Calculated properties

formula	space group	system	functional	remark	result
HfTiTa6Si4	Amm2	-	r²SCAN	-	D_calc 12.18 g cm⁻³; nearest-neighbor distance averaged over all atoms 2.594 Å; length of lattice vector a 5.056 Å; lattice constant b 8.808 Å; cell length c 8.721 Å; Hf–neighbour distance averaged over the 15 closest atoms 3.040 Å
LaHf2Ga2	I4/mmm	-	GGA-PBEsol	-	DOS near E_F (about ±0.2 eV) 1.110 states/eV per atom; unscreened plasma energy averaged over polarisation directions 4.282 eV; intraband plasma energy for polarisation parallel to the basal plane 3.898 eV; unscreened plasma frequency along c 4.961 eV; directionally averaged resistivity–mean free path product 11.27 10⁻¹⁶ Ω m²; bulk resistivity × MFP, basal plane 12.58 10⁻¹⁶ Ω m²
La2PtCuP2	P-6m2	-	SevenNet-l3i5 (machine-learned potential)	-	polycrystalline shear modulus in the Voigt-Reuss-Hill approximation 39.87 GPa; isotropic Young's modulus in the Voigt–Reuss–Hill (VRH) scheme 105.2 GPa; elastic modulus C11 170.7 GPa; elastic modulus C12 86.37 GPa; elastic modulus C13 66.15 GPa; elastic modulus C33 118.0 GPa
Pt2SiGe3	P3m1	on the lattice of Sn2SiGe3	r²SCAN	doubtful: a control may not isolate what it is meant to, or may not be quite as described	nearest-neighbor distance averaged over all atoms 2.453 Å; average of the 4 shortest interatomic distances from the Pt site 2.496 Å